Calculated properties

According to RPBE at r2SCAN's lattice, an oxygen–carbon defect pair (O_i–C_Si) in alpha-quartz silicon(IV) oxide (charge 0, C1 symmetry) has a mean distance from C to 4 O neighbours (for the defect's C) of 1.401 Å and a bond length O-C (the 4th shortest at the defect) of 1.419 Å.